ZrTa2Se6 in C2/m, monoclinic by r2SCAN+rVV10 → layer thickness between outermost nuclei 3.27 Å, layer strain when freed 0.0 %, layer spacing in the crystal 6.26 Å, shortest contact between layers 3.59 Å
BaGe7P12 in R-3, rhombohedral, (10-11) slab, outermost layer half a layer of Ba, subsurface Ge, from the bulk band edges by r2SCAN → ionization energy 4.53 eV
SrIn2P2 in P63/mmc, hexagonal, S-on-P substitution (S_P) by r2SCAN+rVV10 with HSE06 band edges (remark: further charges may be stable) → unpaired electrons (charge +1) 0.00, unpaired electrons (charge 0) 1
SrThBr6 in Pmma, Br vacancy, site 2f at 0.25 0.5 0.05 by r2SCAN+rVV10 with HSE06 band edges (remark: further charges may be stable) → unpaired electrons (charge +1) 0.00, unpaired electrons (charge 0) 1